A Hg substitutional on Sb (HgSb) (site 1 of 3) in monoclinic BiSb3S6 (#11) (1 in 12) was studied in DFT (PBEsol), where its substitutional energy equals 0.95 eV.
Within DFT (PBEsol), a Gd substitutional on La (GdLa) (site 1 of 2) in triclinic La2W2O9 (1 in 4) is found to have a substitutional energy of 0.65 eV.